[r2SCAN] Ni2Pt6Ge [C2/m]: Ge 4p electron count per atom (filled states) = 2.8, occupied Ge 4p band centre relative to EF = -5.43 eV
[r2SCAN+U] orthorhombic Mn2ZrNbO8 [Cmmm]: O 2p electron count per atom (filled states) = 4.9, occupied O 2p band centre relative to EF = -3.94 eV
[r2SCAN+rVV10] monoclinic RbFeTe2 [C2/c]: Rb 4p electron count per atom (filled states) = 6.0, occupied Rb 4p band center relative to the valence band maximum = -11.37 eV, Fe 3d electron count per atom (filled states) = 6.5, occupied Fe 3d band center relative to the valence band maximum = -3.64 eV, Te 5s electron count per atom (filled states) = 1.9, occupied Te 5s band center relative to the valence band maximum = -10.77 eV
[r2SCAN] MoNiPt2 [Pmmm]: Mo 4d electron count per atom (filled states) = 5.2, occupied Mo 4d band centre relative to EF = -3.28 eV, Ni 3d electron count per atom (filled states) = 8.8, occupied Ni 3d band centre relative to EF = -1.55 eV, Pt 5d electron count per atom (filled states) = 8.8, occupied Pt 5d band centre relative to EF = -4.34 eV
[r2SCAN] orthorhombic Ag4O2N2S [Pna2_1]: S 3p electron count per atom (filled states) = 1.3, occupied S 3p band center relative to the valence band maximum = -7.77 eV
[r2SCAN] Zr2RhGa2 [P4/mbm]: Ga 4p electron count per atom (filled states) = 2.4, occupied Ga 4p band centre relative to EF = -2.67 eV
[r2SCAN] triclinic K2CrMoN4 [P1]: K 3p electron count per atom (filled states) = 6.0, occupied K 3p band center relative to the valence band maximum = -14.96 eV, Cr 3d electron count per atom (filled states) = 4.3, occupied Cr 3d band center relative to the valence band maximum = -3.73 eV, Mo 4d electron count per atom (filled states) = 3.9, occupied Mo 4d band center relative to the valence band maximum = -5.01 eV
[r2SCAN] orthorhombic Rh3Pt2Ga3 [Immm]: Rh 4d electron count per atom (filled states) = 8.4, occupied Rh 4d band centre relative to EF = -2.57 eV, Pt 5d electron count per atom (filled states) = 9.0, occupied Pt 5d band centre relative to EF = -3.44 eV, Ga 4s electron count per atom (filled states) = 1.0, occupied Ga 4s band centre relative to EF = -7.82 eV
[r2SCAN+U] tetragonal CoFeAlO4 [P4_1]: O 2p electron count per atom (filled states) = 5.2, occupied O 2p band center relative to the valence band maximum = -3.54 eV
[r2SCAN] rhombohedral YMg2Ag4Zn [R-3m]: Y 4d electron count per atom (filled states) = 2.3, occupied Y 4d band centre relative to EF = -1.79 eV, Ag 4d electron count per atom (filled states) = 9.8, occupied Ag 4d band centre relative to EF = -5.28 eV, Zn 3d electron count per atom (filled states) = 10, occupied Zn 3d band centre relative to EF = -7.62 eV
[r2SCAN+rVV10] monoclinic Sr2PbCdCl8 [P2/m]: Pb 6s electron count per atom (filled states) = 2.0, occupied Pb 6s band center relative to the valence band maximum = -5.70 eV, Pb 6p electron count per atom (filled states) = 1.2, Cd 4d electron count per atom (filled states) = 10, occupied Cd 4d band center relative to the valence band maximum = -6.83 eV, Cl 3p electron count per atom (filled states) = 5.7
[r2SCAN+rVV10] rhombohedral Pd3AuBi6Sb2 [R-3]: Bi 6p electron count per atom (filled states) = 3.1, occupied Bi 6p band centre relative to EF = -2.98 eV, Sb 5s electron count per atom (filled states) = 1.7, occupied Sb 5s band centre relative to EF = -9.29 eV, Sb 5p electron count per atom (filled states) = 3.3, occupied Sb 5p band centre relative to EF = -3.01 eV